Calculated properties

| formula | symmetry | system | method | remark | result |
|---|---|---|---|---|---|
| Hf₂N₂Se | P3̄m1 | - | vdW-DF3-opt1 | - | volume per atom 14.8 Å^3/atom |
| magnesium metagermanate ilmenite | - | -1.5% strain along the [11̄00] axis, no transverse cell relaxation | DFT-PBEsol | doubtful | directionally averaged hole effective mass (harmonic mean) 1.616 m_0 |